When rhombohedral Al6O (R-3m, rhombohedral) (lattice fixed to that of Ga6O) is calculated with HSE, the computed energy band gap is 0.00 eV. When Ta4V5 (I4/mmm) is calculated with PET-OMAD-S (machine-learned potential), the lowest zone-center optical phonon frequency (negative if imaginary) is 84.13 1/cm. When hexagonal Zr4ZnCdC2 (P-6m2, hexagonal) is calculated with r²SCAN, the density is 6.630 g/cc, the ⟨d_NN⟩ is 2.499 Å, the a is 3.324 Å, the cell parameter along the c axis is 14.84 Å and the average of the 12 shortest interatomic distances from the Zn site is 3.166 Å. We ran MACE-MPA-0 (machine-learned potential) on In3AuAl3Ge2 (P-62m) (+2.4% biaxial strain in the (10-10) plane) and found that its volume is 21.3 A^3/atom. When cubic LaCu3O4 (Pm-3n, cubic) is calculated with r2SCAN+D3(BJ)-ATM, the formation enthalpy is -1.59 eV atom⁻¹. We ran PET-OMAD-S (machine-learned potential) on Sc2ZrPd (P4/mmm) (+1% biaxial strain in the (001) plane) and found that its energy difference ΔE with respect to the unstrained lattice is 0.948 meV/atom and its half-trace of the in-plane stress tensor (compression negative) is 0.682 GPa. When orthorhombic TiAl2 (Cmmm, orthorhombic) (+4.5% shear deformation between [001] and [010]) is calculated with HSE, the density of states N(E) averaged over approximately E_F ± 0.2 eV is 0.304 states/eV per atom. We ran PET-MAD-S 1.6 (machine-learned potential) on Cd6STeSe4 (C2/m) and found that its G_VRH is 29.14 GPa, its Young's modulus (Voigt–Reuss–Hill average) is 75.63 GPa, its isotropic Poisson ratio (VRH) is 0.298, its longitudinal sound velocity v_l (polycrystalline) is 3.853 km s⁻¹, its transverse acoustic velocity v_T in polycrystalline form is 2.068 km s⁻¹ and its θ_D^el is 240.5 K. We ran r²SCAN on MgCrRh4Ga2 (P4/mmm) and found that its density of states N(E) averaged over approximately E_F ± 0.4 eV is 0.388 states/eV per atom, its G_VRH is 97.46 GPa, its Young's modulus (Voigt–Reuss–Hill average) is 249.8 GPa, its largest on-site spin moment is 2.797 μB, its isotropic Poisson ratio (VRH) is 0.282 and its longitudinal sound velocity v_l (polycrystalline) is 5.806 km s⁻¹. We ran r2SCAN+rVV10 on C20H10N2 (P-1) (at 4 GPa) and found that its conduction-band effective mass is 2.00 m0. When triclinic CH8N4O4Se (P-1, triclinic) is calculated with HSEsol, the computed E_g^dir is 5.969 eV. We ran evGW@r2SCAN on trigonal BeCdSeTe (P3m1, trigonal) and found that its computed E_g^dir is 2.753 eV. When trigonal TaNbS4 (P-3m1, trigonal) is calculated with SCAN+rVV10, the density of states N(E) averaged over approximately E_F ± 0.4 eV is 0.650 states/eV per atom. When trigonal Ga2TeS (P-3m1, trigonal) (P-3m1 ordered phase, 17% dissimilar pairs) is calculated with HSE06+D3, the density is 4.724 g/cc, the ⟨d_NN⟩ is 2.462 Å, the a is 3.838 Å and the cell parameter along the c axis is 32.97 Å. We ran PET-OMat-S (machine-learned potential) on orthorhombic CaLaIrZn (Amm2, orthorhombic) and found that its bulk modulus B is 57 GPa. When tetragonal TiMnPd6 (P4/mmm, tetragonal) (at a pressure of 10 GPa) is calculated with PBEsol+DMFT, the largest long-lived d-shell local moment in the paramagnetic state is 4.014 μB and the max. d-shell μ_inst is 4.105 μB.